amorphous SiO2 with 4.1×10¹⁴ OH/cm², reaction O-H* + butanal → O-(butanal·H)*, 1.45 nm² surface unit cell by r2SCAN+rVV10 (remark: one patch of a glass that a learned potential made; the slab has a lower form) -> H–O separation at the saddle point for the bond that forms 1.02 Å, C–O separation at the saddle point for the bond that forms 2.07 Å, O–H separation at the saddle point for the bond that breaks 1.63 Å, lower bound on the imaginary frequency of the transition state 307 cm-1, ZPE correction to E_TS (reference: separated reactants) 0.01 eV
amorphous Al2O3 with 7.2×10¹⁴ OH/cm², reaction C5H10F3OSi* + H* → C5H11F3OSi at a full inhibitor layer of (dimethylamino)dimethyl(3,3,3-trifluoropropyl)silane (bound by SiMe2(C2H4CF3)(NMe2) + H* → SiC5H10F3* + C2H7N; 1.8 per nm²), 1.11 nm² surface unit cell by r2SCAN+rVV10 (remark: one patch of a glass that a learned potential made; the slab has a lower form) -> H–O separation at the saddle point for the bond that forms 1.09 Å, O–H separation at the saddle point for the bond that breaks 1.47 Å, O–Al separation at the saddle point for the bond that breaks 1.88 Å, lower bound on the imaginary frequency of the transition state 416 cm-1, zero-point vibrational energy correction to the reaction barrier -0.07 eV